Calculations on a (103) slab of tetragonal KSrCu₂Te₄ in I4mm, #107 with r²SCAN+rVV10 yield a surface formation energy of 0.48 J/m^2.
With r²SCAN+rVV10, we obtain for a (100) slab of orthorhombic Cd₂ZnTe₂S in Cmc2₁, #36 a surface formation energy of 0.38 J/m^2.
Calculations on a (100) slab of tetragonal AgInTe₂ in I4̄2d, #122 with r2SCAN (remark: perhaps lowered by a distortion) yield a surface formation energy of 0.37 J/m^2.
Calculations on a (0001) slab of C40 TaSi₂ with r²SCAN+rVV10 yield a surface formation energy of 2.77 J/m^2.